Computed values

Compound & Symmetry & Functional & Remark & Result & measured \\
\hline
CuIn2Se3Cl & Cm & r²SCAN with independent particles and HSE06's gap, at long wavelengths & - & Δn(ω→0) in the IPA 0.092; static refractive index in the independent-particle approximation 2.52 & - \\
Zn3FeTi4O12 & R3 & hybrid DFT (HSE06) & - & calculated band gap 2.1 eV & - \\
orthorhombic MnCoB2 & Pmn21, No. 31 & DFT (r2SCAN) & - & compression modulus 259 GPa & - \\
InBi3 & P-3m1 & r²SCAN+rVV10 & - & shear modulus 4 GPa; modulus of elasticity 12 GPa & - \\
DyHS & P4/nmm & r²SCAN+rVV10 & 4f levels left out & calculated Kane energy EP of the lowest direct interband transition 0.00 eV & - \\
monoclinic LiMg2SbP (10-1) surface & P21, No. 4 & r²SCAN+rVV10 & may be polar & E_surf 0.7 J/m² & - \\
orthorhombic Tl2LaBr5 (100) surface & Pnma, No. 62 & r²SCAN+rVV10 & - & E_surf 0.3 J/m² & - \\
orthorhombic nitrosyl fluoride & Pnma, No. 62 & r²SCAN+rVV10 & - & shear modulus 6 GPa; modulus of elasticity 15 GPa & - \\
trigonal CaAlSiH & P3m1, No. 156 & DFT (r2SCAN) & - & crystal density 2.29 g/cc; energy relative to competing phases 5 meV/atom; cohesive energy 3.64 eV per atom & - \\
NbOF3 & P212121 & hybrid DFT (HSE06) & - & calculated band gap 5.4 eV & - \\
LiBO2 & Pbcm & DFT (r2SCAN) & - & crystal density 2.26 g/cc; energy relative to competing phases 62 meV/atom; cohesive energy 5.86 eV per atom & LiBO2 (P21/c): density = 2.18 g/cm³ \\
pyrochlore Hg2Nb2O7 & - & DFT (r2SCAN) & - & heat of formation -2.0 eV per atom & - \\
monoclinic germanium monoselenide & C2/m, No. 12 & DFT (r2SCAN) & - & heat of formation -0.2 eV per atom & GeSe (Pnma): formation enthalpy = -50.3 kJ/mol (298.15 K, fluorine combustion calorimetry) \\
cubic RuRh3In4 & Im-3m, No. 229 & r²SCAN+rVV10 & - & mean atomic volume 16 Å³/atom & - \\
In2Si2O7 & C2/m & hybrid DFT (HSE06) & - & electron density-of-states effective mass (HSE06) 0.38 m0; HSE06 Fermi surface complexity factor for electrons 1; me* (HSE06, lightest direction) 0.37 m0; HSE06 conduction-band effective mass in the heavy-mass direction 0.43 m0; assured n-type complexity factor calculated with the HSE06 hybrid functional 1; assured m*_DOS,e (HSE06) 0.38 m0 & - \\
rhombohedral Lu4HfMo3O14 & R-3, No. 148 & r²SCAN+U & - & heat of formation -3.1 eV per atom & - \\
Ca2PdV2O8 & P-1 & hybrid DFT (HSE06) & - & calculated lowest direct bandgap 3.42 eV; calculated band gap with SOC 3.38 eV & - \\
rhombohedral TlHg3Cd3SnAs3Se12 (01-12) surface & R3, No. 146 & r²SCAN+rVV10 & may be polar & E_surf 0.5 J/m² & - \\
Li2BeGeS4 & Pna21 & DFT (r2SCAN) & - & shear modulus 26 GPa; modulus of elasticity 66 GPa & - \\
KNa8V3O3S9 & P21 & hybrid DFT (HSE06) & - & mean atomic volume 22 Å³/atom & - \\
rhombohedral ScHfIrPtSb2 & R3m, No. 160 & DFT (r2SCAN) & - & compression modulus 145 GPa & - \\
orthorhombic BaTiV2O6 & Cmc21, No. 36 & r²SCAN+U & - & mean atomic volume 14 Å³/atom & - \\
hexagonal Sb2Te & P-3m1 & r²SCAN+D4 & - & width of the photon-energy range with indefinite permittivity 0.00 eV; C* 0.0; CIELAB L* 94; CIELAB red–green component 0.00; color coordinate b* 0.0; solar absorptance αs (flat surface) 17 % & - \\
cubic CsSrSbO3 & P213, No. 198 & DFT (r2SCAN) & - & compression modulus 32 GPa & - \\